r2SCAN on HSE06 geometries gives a complex of interstitial fluorine and interstitial hydrogen in monoclinic hafnium oxide in P2$_{1}$/c (charge +1, spin 1/2, about C1 symmetry, nucleus: O with 1 F at 2.12 Å, 3 Hf at 2.17 to 2.22 Å and 1 O at 2.23 Å, with the most spin) (remark: in a test radical the isotropic part was over 25% off the all-electron value) an isotropic ¹⁷O hyperfine coupling a of -104 MHz and an axial ¹⁷O hyperfine coupling b (A∥ = a + 2b) of -109 MHz.

DD-PBE0 on HSE06 geometries gives zinc at the aluminum position in sapphire (alumina) (charge 0, spin 1/2, about C1 symmetry, nucleus: O with 3 Al at 1.83 to 1.94 Å and 1 Zn at 2.12 Å, 2.6 Å from the atom with the most spin) an isotropic ¹⁷O hyperfine coupling a of -0.88 MHz, an axial ¹⁷O hyperfine coupling b (A∥ = a + 2b) of -6.46 MHz, a quadrupole coupling eQVzz/h of ¹⁷O of 1.84 MHz and a net spin on the atom (in its Voronoi cell) of 0.034 electrons.

HSE06 gives an oxygen divacancy in quartz (silica) in P3$_{2}$21 (charge -1, spin 1/2, about C2 symmetry, nucleus: O with 2 Si at 1.59 to 1.68 Å, 1.68 Å from the atom with the most spin, mean of 2 alike) an isotropic ¹⁷O hyperfine coupling a of 4.86 MHz, an axial ¹⁷O hyperfine coupling b (A∥ = a + 2b) of -1.05 MHz, a quadrupole coupling eQVzz/h of ¹⁷O of -5.64 MHz, a field-gradient asymmetry η of 0.14, a net spin on the atom (in its Voronoi cell) of 0.021 electrons and a net p spin on the atom (in its PAW sphere) of 0.002 electrons.